{"formula": "MgHfZnGa", "sg": "Pmmm", "case": "+1.5% biaxial strain in the (010) plane", "xc": "MACE-MPA-0 (machine-learned potential)", "frequency of the lowest Γ-point optical mode (negative values denote imaginary frequencies) [cm⁻¹]": 103.5}
{"formula": "Bi1 Hf2 Na1 O6", "sg": "Imm2, no. 44", "case": "ε_[001] = +2%, uniaxial", "xc": "MACE-MPA-0 (machine-learned potential)", "frequency of the lowest Γ-point optical mode (negative values denote imaginary frequencies) [cm⁻¹]": -33.80}
{"formula": "BaTe3", "sg": "P-421m", "xc": "DFT-r2SCAN", "frequency of the lowest Γ-point optical mode (negative values denote imaginary frequencies) [cm⁻¹]": 40.56}
{"formula": "Ag5Sn", "sg": "C2", "case": "-2% biaxial strain in the (100) plane", "xc": "DFT-r2SCAN", "frequency of the lowest Γ-point optical mode (negative values denote imaginary frequencies) [cm⁻¹]": 62.58}
{"formula": "Hg8Se3Te5", "sg": "P3m1", "xc": "PET-OMAD-S (machine-learned potential)", "frequency of the lowest Γ-point optical mode (negative values denote imaginary frequencies) [cm⁻¹]": 11.15}
{"formula": "ordered In0.4Al0.6P", "sg": "I-4m2, no. 119", "xc": "GFN1-xTB (tight binding)", "frequency of the lowest Γ-point optical mode (negative values denote imaginary frequencies) [cm⁻¹]": 49.65}
{"formula": "Ag1 Au2 In2 Sn1", "sg": "P-4m2, no. 115", "xc": "DFT-HSE06", "frequency of the lowest Γ-point optical mode (negative values denote imaginary frequencies) [cm⁻¹]": 39.77}
{"formula": "Al2 Co3 Sc1", "sg": "P4/mmm, no. 123", "xc": "DFT-r2SCAN", "frequency of the lowest Γ-point optical mode (negative values denote imaginary frequencies) [cm⁻¹]": 152.5}
{"formula": "Ca1 Cu1 La1 Pt1", "sg": "Amm2, no. 38", "xc": "DFT-HSE06", "frequency of the lowest Γ-point optical mode (negative values denote imaginary frequencies) [cm⁻¹]": 78.64}
{"formula": "Cu4 Mo1", "sg": "R-3m, no. 166", "xc": "MACE-MPA-0 (machine-learned potential)", "frequency of the lowest Γ-point optical mode (negative values denote imaginary frequencies) [cm⁻¹]": 56.66}
{"formula": "LiYPdGe", "sg": "F-43m", "xc": "BEEF-vdW", "frequency of the lowest Γ-point optical mode (negative values denote imaginary frequencies) [cm⁻¹]": 127.6}
{"formula": "Ca2 Mg1 Ru2", "sg": "Immm, no. 71", "xc": "DFT-r2SCAN", "frequency of the lowest Γ-point optical mode (negative values denote imaginary frequencies) [cm⁻¹]": 88.87}
{"formula": "B1 Ga2 In1 Sb4", "sg": "Pm, no. 6", "case": "biaxially strained by +1% in the (001) plane", "xc": "DFT-r2SCAN", "frequency of the lowest Γ-point optical mode (negative values denote imaginary frequencies) [cm⁻¹]": 37.50}
{"formula": "TiPtZn", "sg": "P4/nmm", "xc": "PET-MAD-S 1.6 (machine-learned potential)", "frequency of the lowest Γ-point optical mode (negative values denote imaginary frequencies) [cm⁻¹]": 76.82}
{"formula": "L12 TaRh3", "sg": "Pm-3m, no. 221", "case": "shear strain of +6.75% between the [110] and [001] directions", "xc": "DFT-r2SCAN", "frequency of the lowest Γ-point optical mode (negative values denote imaginary frequencies) [cm⁻¹]": 95.18}
{"formula": "Cd1 Pb1 S1 Se1", "sg": "P-6m2, no. 187", "case": "with the lattice vectors of MgPbSSe", "xc": "rVV10", "frequency of the lowest Γ-point optical mode (negative values denote imaginary frequencies) [cm⁻¹]": 35.69}